ωB97M-V//ωB97X-D3(BJ) predicts that gaseous Al(SiMe3)Cl2 (name: dichloro(trimethylsilyl)aluminium) has a change in cation energy upon geometry optimization from the neutral structure of -0.80 eV and a negative-ion energy change on relaxing from the neutral's geometry of -0.82 eV.
ωB97M-V//ωB97X-D3(BJ) predicts that gaseous SiHBrI (name: bromoiodosilyl radical) has a change in cation energy upon geometry optimization from the neutral structure of -0.97 eV and a negative-ion energy change on relaxing from the neutral's geometry of -0.90 eV.